Simulation summary

low quartz (silicon dioxide), Zn dopant on a Si site (ZnSi), M_tot = 0 μ_B at q = 0, M_tot = 1 μ_B at q = -1
functional: HISS
remark: a lower electronic state was found; one vibration describes it poorly; such values missed their lab check
Huang-Rhys parameter for charge state 0, from the relaxed geometry of charge state -1: 57
energy of the effective phonon mode at charge 0, 1D configuration coordinate for the 0/-1 transition: 54 meV
Huang-Rhys parameter for charge state -1, from the relaxed geometry of charge state 0: 300
energy of the effective phonon mode at charge -1, 1D configuration coordinate for the 0/-1 transition: 18 meV